Simulation summary

| Crystal | Case | Method | Remark | Result |
|---|---|---|---|---|
| amorphous indium gallium zinc oxide with an atomic ratio of In:Ga:Zn = 4:2:3 | Zn atom (with a share of the trapped electrons; neighbours O at 1.96, 2.02 and 2.04 Å; nearest metal In at 2.63 Å; 2.3 Å from the defect) at interstitial H (charge -1; as a hydroxyl; nearest metals Zn at 2.3 Å, Zn at 2.3 Å, Zn at 2.5 Å, In at 2.7 Å and In at 3.1 Å) | DFT (r2SCAN) | a learned potential made the glass; it may ionize in a larger cell; metals trap two of the electrons, and in HSE06 such forms are almost never as stable as charge +1 | number of s electrons gained within the atom's sphere on introducing the defect 0.09 |
| bare Ru(0001) | MoO2Cl2 adsorbed, 1.01 nm² cell | RPBE//r2SCAN+rVV10 | not checked against measurements; the adsorbed molecule has a nearly broken bond | molecular adsorption energy (negative if bound) -1.07 eV |